Computed values

With one-shot HSE06 on r²SCAN+rVV10 orbitals and geometries, we obtain for a freestanding 6-cation-layer (001) slab cleaved from bulk C2/m β-Ga2O3 (12.2 × 3.0 × 5.8 Å cell setting, 2×1 lateral supercell, uptake of 5 H2O per 37 Å² of each surface) (remark: not checked against measurements) an energy relative to the bulk β (C2/m) phase and free H2O at 0 K of -169.6 meV per cation.